Simulation summary

Crystal & Symmetry & Theory & Energy of mixing from GaAlAs2 and GaAlP2 in the Cm structure [meV/atom] \\
\hline
GaAlAsP & Cm, No. 8 & GFN1-xTB (tight binding) & -25.68 \\